Simulation summary

FeNi2(110) surface [I4/mmm], 5.2 Å film / DFT-PBEsol / surface energy 2.74 J/m2
ScPd5Ag2(100) surface [I4/mmm], 8.0 Å film / r2SCAN+D3(BJ) / surface energy 1.97 J/m2
Ba2Pt2Al [R-3m], (11-20) surface, 4.4 Å film / HISS (remark: doubtful: it includes the strain energy of another functional's geometry) / surface energy 0.62 J/m2
HfZrB4(11-20) surface [P6/mmm], 6.3 Å film / DFT-HSE06 (remark: doubtful: it includes the strain energy of another functional's geometry) / surface energy 3.83 J/m2
Cd2OTe(110) surface [I-42d], 8.2 Å film / TM (remark: doubtful: it includes the strain energy of another functional's geometry) / surface energy 0.51 J/m2
Zr5In(010) surface [Cmmm], 13.6 Å film / HISS (remark: doubtful: it includes the strain energy of another functional's geometry) / surface energy 1.90 J/m2
PuRh3(111) surface [Pm-3m], 6.8 Å film / DFT-PBEsol / surface energy 2.10 J/m2
HfMoGe(001) surface [Pnma], 12.4 Å film / DFT-PBEsol / surface energy 2.37 J/m2